[MACE-MPA-0 (machine-learned potential)] Al2AsIn8PSb8 (space group #21): enthalpy of formation = -0.14 eV per atom
[r2SCAN] Sr3As2 (strontium arsenide) (space group #71): enthalpy of formation = -1.25 eV per atom; vs experimental value: Sr3As2 (phase not stated): formation enthalpy = -147.3 kcal/mol (298 K)
[r2SCAN+rVV10] ReS2Se4V2 (space group #156): enthalpy of formation = -0.69 eV per atom
[LDA] B2GaIn4Sb7 (space group #44) (remark: doubtful: it includes the strain energy of another functional's geometry): enthalpy of formation = 0.17 eV per atom
[r2SCAN] AgAl2CuS4 (space group #121): enthalpy of formation = -0.92 eV per atom
[PBEsol] GeMg2O6Sn3 (space group #8): enthalpy of formation = -1.62 eV per atom
[SevenNet-0 (machine-learned potential)] Hf2S5SnTe (space group #156) (remark: doubtful: it includes the strain energy of another functional's geometry): enthalpy of formation = -0.92 eV per atom
[optB88-vdW] Sc4PdPt2Ga (space group R-3m) (remark: doubtful: it includes the strain energy of another functional's geometry): enthalpy of formation = -1.06 eV per atom
[mBEEF] MgIn2Se4 (space group P-42m) (remark: doubtful: it includes the strain energy of another functional's geometry): enthalpy of formation = -0.83 eV per atom
[HSE06] SrSnS3 (space group Cmcm): enthalpy of formation = -1.14 eV per atom
[rev-vdW-DF2] F5Pb2Rb (space group #139): enthalpy of formation = -2.52 eV per atom
[LDA] C16H12N8Se2 (space group #2) (remark: doubtful: it includes the strain energy of another functional's geometry): enthalpy of formation = 0.03 eV per atom
[r2SCAN] Pb3S2Te (space group #164), P-3m1 order with 17% unlike pairs: enthalpy of formation = -0.60 eV per atom
[r2SCAN] FeTi2 (space group #227) (remark: doubtful: it includes the strain energy of another functional's geometry): enthalpy of formation = -0.05 eV per atom
[HSE06] Ba4BiPSe (space group #107): enthalpy of formation = -1.18 eV per atom
[r2SCAN] Zr3Ru3Si2Ge (space group P-62c): enthalpy of formation = -0.96 eV per atom
[MACE-MPA-0 (machine-learned potential)] Co2Ni3Si10 (space group #71): enthalpy of formation = -0.43 eV per atom
[PET-MAD-S 1.6 (machine-learned potential)] Al4W (space group #87): enthalpy of formation = -0.19 eV per atom
[PBEsol] CoNi3Pd2 (space group P3m1): enthalpy of formation = 0.08 eV per atom
[r2SCAN] CrRuSb2 (space group #26): enthalpy of formation = -0.12 eV per atom
[PET-OMat-S (machine-learned potential)] Al2CuRu (space group #123): enthalpy of formation = -0.45 eV per atom
[r2SCAN] NiPdSn (space group #129): enthalpy of formation = -0.29 eV per atom
[MACE-MPA-0 (machine-learned potential)] MoPtS6Sn (space group #156) (remark: doubtful: it includes the strain energy of another functional's geometry): enthalpy of formation = -0.36 eV per atom
[PBEsol] C6TiW3Zr2 (space group #99): enthalpy of formation = -0.38 eV per atom
[TM] WPt4Ag3 (space group I4/mmm): enthalpy of formation = 0.00 eV per atom
[r2SCAN] TiMo2Si3C6 (space group P3m1): enthalpy of formation = 0.04 eV per atom
[PBEsol] IrZn3Zr4 (space group #47): enthalpy of formation = -0.43 eV per atom
[r2SCAN] Mo2NbO8V (space group #10): enthalpy of formation = -2.37 eV per atom
[PBEsol] AlYZn2 (space group #225): enthalpy of formation = -0.32 eV per atom
[LDA] SeSiZn (space group #156): enthalpy of formation = 0.03 eV per atom
[r2SCAN+rVV10] WCoSi (space group F-43m): enthalpy of formation = -0.01 eV per atom
[WC] Pb2BiNbO6 (space group C2/m): enthalpy of formation = -1.77 eV per atom